| compound | space group | case | theory | remark | result |
|---|---|---|---|---|---|
| S8 V1 Zr3 | R3̄m | free-standing 2D crystal, 2 layers | HSEsol | - | net magnetization 0.1 μB per atom |
| (100)-oriented B1 Fe2 Si1 Y1 surface | I4mm | 7.4 Å film | HISS | - | DOS near EF (about ±0.2 eV) 0.290 states/eV per atom; electron spin polarization in an energy window around EF 29.46 %; highest spin moment of any atom 2.877 Bohr magnetons |
| Si1 Ti1 W1 | Pnma | neutral Si vacancy, 24-atom cell | hybrid DFT (HSE06) | - | DOS near EF (about ±0.4 eV) 0.394 states/eV per atom |
| (101)-oriented La1 O1 Se2 Te1 surface | P4/nmm | 7.9 Å film | hybrid DFT (HSE06) | doubtful: it includes the strain energy of another functional's geometry | surface formation energy 0.6 J m⁻² |
| (100)-oriented N1 Nb1 O3 Zr1 surface | P2₁ | 5.0 Å film | DFT (r2SCAN) | - | electron affinity (EA) 4.5 eV |
| Ca1 Co2 N1 Si2 | I4/mmm | B-on-N substitution, 1 in 5 | DFT (r2SCAN) | - | substitution energy E_sub 3.3 eV |
| Fe1 Mn3 Ni2 | P4/mmm | - | DFT-PBEsol | without LO-TO splitting | highest phonon wavenumber at q = 0 (without LO–TO splitting) 290 cm-1 |
| Al4 Co1 Ni3 | P4/mmm | Au-on-Co substitution, 1 in 8 | optB88-vdW | - | DOS near EF (about ±0.4 eV) 0.495 states/eV per atom; electron spin polarization in an energy window around EF -3.91 %; total magnetization of the cell 3.32 Bohr magnetons; highest spin moment of any atom 0.527 Bohr magnetons |